Calculated properties

Q: What does DFT-PBEsol give for CoNiHg2 (P4/mmm) (remark: not the ground state; doubtful: it relaxed to a cell whose proportions differ from the given one's by over 8%; without LO-TO splitting)?
A: The top optical phonon is 193 cm-1.

Q: What does DFT-PBEsol give for CdSO4 (No. 63)?
A: The calculated band gap is 3.19 eV.